First-principles data

compound & space group & system & theory & remark & lowest principal elastic dipole moment at charge -1 and EF = Ev (positive sign: defect expands the lattice) [eV] & second-largest principal value of the elastic dipole tensor Pij at q = -1 with the Fermi level at the valence band edge (positive sign for expansion) [eV] & highest principal component of the elastic dipole tensor, P_max (charge state -1, Fermi level at the valence band maximum, positive for expansion of the host) [eV] \\
\hline
α-alumina & R-3c, rhombohedral & substitutional As on the O site (AsO), most stable configuration of each charge state & r2SCAN & not checked against measurements & 23.8 & 38.2 & 47.3 \\
carbon & Fd-3m, cubic & pair made of substitutional Mg and substitutional As (MgC–AsC), most stable configuration of each charge state & r2SCAN & - & 35.4 & 67.5 & 67.5 \\